{"formula": "Hf4Zr2AlGa", "sg": "No. 25", "xc": "PET-OMat-S (machine-learned potential)", "formation energy referenced to the Pmm2 phases of Hf2ZrAl and Hf2ZrGa [meV per atom]": 3.656}